[DFT (LDA)] GaB3N2P2 (P3m1): conduction-band effective mass = 0.40 m₀